Na4La2TcReN8 (space group C2)
functional: r2SCAN
remark: doubtful: it includes the strain energy of another functional's geometry
ΔE_mix vs. I4̄ Na₂LaReN₄ and I4̄ Na₂LaTcN₄: 0.062 meV atom⁻¹